Simulation summary

Calculations on the reaction Br(g) → Br(surface) on Cu(111) + 1.5 Br/nm² (adsorbed on the bare surface) (A = 0.66 nm² per surface cell) with rev-vdW-DF2//r²SCAN+rVV10 (remark: r2SCAN+rVV10 missed its lab check) yield a coverage-averaged reaction energy, 0 → this coverage of -3.04 eV. With r²SCAN+rVV10, we obtain for an Zr adatom on suspended graphene with a double vacancy in which 4 of the edge carbons are substituted by N (at its landing site) a net Bader charge of Zr of 1.82 e, a Hirshfeld spin moment of Zr of 0.88 Bohr magnetons, a total magnetisation of 1 Bohr magnetons, a shortest zirconium–nitrogen distance of 2.09 Å and a shortest zirconium–carbon distance of 2.69 Å. Calculations on S_O in baddeleyite-type HfO2 (O site with Hf coordination number 3 and average bond distance 2.08 Å, supercell moment 0 μB for charge 0, 1 μB for charge -1) with HSE06 (remark: the host also self-traps holes; such energies were too low in their lab check) yield a vertical emission energy for radiative hole capture at charge state -1 of 4.72 eV. With rev-vdW-DF2, we obtain for the reaction Ti(N(CH3)2)N* → Ti(N(CH3)2)* + N* on N/Ti-terminated TiN(100) (remark: this method puts whole depositions too far uphill) an energy of reaction with all species adsorbed separately of 3.05 eV. With PBEsol on rescaled r²SCAN geometries, we obtain for a freestanding (100) thin film (t = 1.04 nm) of RuAl (Pm-3m) (7 atomic layers thick, Al-terminated top and bottom, top side covered with 5.6 ordered Cl adatoms per nm², current in the [011] direction at 300 K) (remark: not checked against measurements) a ballistic-limit G/W (chemical potential shift Δμ = -0.2 eV) of 12.8 G₀/nm, a ballistic-limit G/W (chemical potential shift Δμ = -0.1 eV) of 12.1 G₀/nm, a ballistic-limit G/W (chemical potential shift Δμ = +0.1 eV) of 8.73 G₀/nm and a ballistic-limit G/W (chemical potential shift Δμ = +0.2 eV) of 7.93 G₀/nm. With CCSD(T)//PBE0-D3(BJ), we obtain for the gas-phase reaction Cd(OtBu)2 → Cd(OtBu) + OtBu (remark: not checked against measurements) a bond dissociation enthalpy, ΔH_298 of 302.5 kJ/mol. Calculations on the gas-phase dissociative ionization e⁻ + MoBr2 → MoBr + Br⁺ + 2 e⁻ with r²SCAN-D4//ωB97X-D3(BJ) (remark: not checked against measurements) yield a 0 K thermochemical threshold energy of 15.18 eV. Calculations on polar orthorhombic (Pca21) Hf0.5Zr0.5O2 with Ta on 3.12% of the cation sites and N on 1.56% of the anion sites (stress-free, one quasi-random Zr16Hf15TaO63N cell) with r²SCAN+rVV10 yield a density of 8.283 g/cm³ and an effective polar-mode frequency of 310 cm⁻¹.